Simulation summary

According to r2SCAN with a full core hole, an O atom (of a hydroxyl; neighbours Ga at 2.09 Å (which has 5 O), In at 2.11 Å (5 O), Zn at 2.23 Å (5 O); H at 0.991 Å; 0.99 Å from the defect) at interstitial H (charge +1; as a hydroxyl; nearest metals In at 2.5 Å, Ga at 2.6 Å, Ga at 2.7 Å, Zn at 2.7 Å and In at 3.0 Å) in amorphous InGaZnO<sub>4</sub> (1 eV smearing, energy calibration from the experimental ZnO peak position) (remark: not checked against measurements; a learned potential made the glass) has a σ<sub>peak</sub> (O K-edge absorption, 1st of 2 peaks) of 1.26 Mb and an oxygen K-edge photoabsorption cross section at peak 2 of 2 of 1.21 Mb.